hybrid DFT (HSE06) run on H-decorated O vacancy near the interface of amorphous ZrO2 on amorphous Al2O3, at a depth of 0.9 Å in amorphous Al2O3 from interface 1 (remark: one site in one model; the glass itself may hold the carrier; a nearby site is lower; a lower state of another sort isn't counted; this method missed its lab check) finished: thermodynamic transition level ε(+1/0) relative to the valence band maximum of amorphous ZrO2 = 4.66 eV